DFT results

Task: estimate the MACE-MPA-0 (machine-learned potential) result for Mn6SiGeC2 (space group P4/mmm).
Answer: ΔE_f -0.17 eV/atom

Task: estimate the PBEsol result for Ti3PtSi4 (space group Pm).
Answer: ΔE_f -0.66 eV/atom

Q: What does MACE-MPA-0 (machine-learned potential) give for SnGeS4 (space group P-3m1) (remark: doubtful: it includes the strain energy of another functional's geometry)?
A: The ΔE_f is -0.24 eV/atom.

Task: estimate the PBE result for Sr2HfZrO6 (space group I4/m).
Answer: ΔE_f -3.36 eV/atom

Task: estimate the revPBE result for In3ScO6 (space group R3) (remark: doubtful: it includes the strain energy of another functional's geometry).
Answer: ΔE_f -1.87 eV/atom

Q: What does PBEsol give for LiMgSn (space group P63/mmc)?
A: The ΔE_f is -0.27 eV/atom.

Task: estimate the PBEsol result for Sc6CoTe2 (space group P-62m).
Answer: ΔE_f -0.71 eV/atom

Task: estimate the LAK result for Li7TaS6 (space group R3) (remark: doubtful: it includes the strain energy of another functional's geometry).
Answer: ΔE_f -1.40 eV/atom